DFT results

## K2NaSb [Cmcm], element: Na
PBEsol, harmonic results
frequency of the lowest optical phonon at the zone's centre by PBEsol (negative if imaginary): 39 cm⁻¹
highest phonon at Γ without the LO shift by PBEsol: 239 cm⁻¹
lowest phonon among the waves that double the cell (negative if imaginary) by PBEsol: 34 cm⁻¹
most imaginary phonon (negative, or 0 if there is none) by PBEsol: 0 cm⁻¹
top of the phonon spectrum by PBEsol: 242 cm⁻¹
mean phonon frequency by PBEsol: 93 cm⁻¹